First-principles data

formula, symmetry, system, theory, remark, result
the gas-phase dissociative electron attachment e⁻ + Ta(NtBu)(NMe2)3 → Ta(NtBu)(NMe2)2 + NMe2⁻, -, -, ωB97M-V//ωB97X-D3(BJ), not checked against measurements, thermochemical reaction threshold ΔE(0 K) 3.52 eV
H-Si(111) surface with each top Si atom singly terminated, -, "etch step (*Si)SiH2(OH) + HCl(g) → *SiH + SiH2Cl(OH)(g) (HCl breaking the last Si-Si back bond), 1.15 nm² supercell", r2SCAN+rVV10, this method missed its lab check on barriers, energy barrier from the adsorbed reactants to the transition state 1.39 eV; transition-state energy relative to the separated reactants 1.07 eV; reverse barrier from the adsorbed products 2.11 eV
InN, P63mc, "I1 stacking fault on (0001), repeated every 49 Å", DFT (r2SCAN), not checked against measurements, calculated bandgap narrowing 0.025 eV; VBM shift relative to the perfect crystal 0.014 eV; conduction band offset relative to the perfect crystal (positive upward) -0.011 eV
Si2N2O, Cmc21, "N on O's site, charge -1, Cs symmetry, local vibrational mode: the highest of 2, an asymmetric Si-N-Si stretch", DFT (r2SCAN), "its lab check passed, but had no case like this", harmonic wavenumber shift Δν for ¹⁵N-for-¹⁴N substitution at the defect's nitrogen atom -32.8 cm-1
amorphous SiO₂ with 4.1 OH groups/nm², -, "Mo atom (in C8H25MoN4; bonded to 4 N, and to 2 O of the surface) of reacted Mo(NMe2)4 (turned into C8H25MoN4 (with H from the slab, on O)), surface coverage 0.69 nm⁻²", PBEsol ΔSCF on r2SCAN+rVV10 geometries, "its lab check passed, but had no case like this; one small patch, and a learned potential made the glass; the surface is metastable, as it has a lower form; its calibration, in a metal, may not carry over; other products may be lower; less sure for a transition metal in a compound", "Mo 3d5/2 binding energy (referenced to the vacuum level of the adsorbate-free surface, calibrated to one measured line) 233.55 eV"
amorphous In-Ga-Zn oxide (In:Ga:Zn = 5:1:6), -, "In atom (neighbours O at 2.08, 2.11, 2.12, 2.23 and 2.23 Å; nearest metal Zn at 2.92 Å; 4.81 Å from the defect) at an O vacancy (charge +1; the missing O was bonded to 2 In, 1 Ga and 1 Zn; nearest metals Ga at 1.8 Å, In at 2.0 Å, Zn at 2.4 Å, In at 2.7 Å and In at 3.6 Å)", DFT (r2SCAN), a learned potential made the glass; this form is never the stable one in HSE06, s-channel spin population in the atom's projector augmented-wave sphere 0.002 electrons; α minus β p-electron population in the atom's PAW sphere 0.002 electrons; d contribution to the atomic spin moment inside the PAW sphere 0.001 electrons
"hydroxylated monoclinic HfO2(-111), with 2.3 terminal OH and 2.3 bridging OH per nm²", -, "C atom (bonded to H and 2 N; C-N 1.33 Å) of intact adsorbed 1,2,4-triazole, coverage 0.76 per nm²", PBEsol ΔSCF on r2SCAN+rVV10 geometries, "its lab check passed, but had no case like this", "C 1s binding energy (referenced to the vacuum level of the adsorbate-free surface, calibrated to one measured line) 292.02 eV"
hydrogen-free silicon oxycarbide glass with 9 atomic percent carbon (simulated as Si₄₂C₁₀O₆₄), -, "one Ne atom, most stable location in one simulation box, center-to-nearest-atom distance in undisturbed glass: 3 Å, shortest contact: Ne···O 3.01 Å", rev-vdW-DF2 on r2SCAN+rVV10 geometries, not checked against measurements; the glass is a bond-switching model, incorporation energy relative to the isolated gas species (negative if bound) -0.11 eV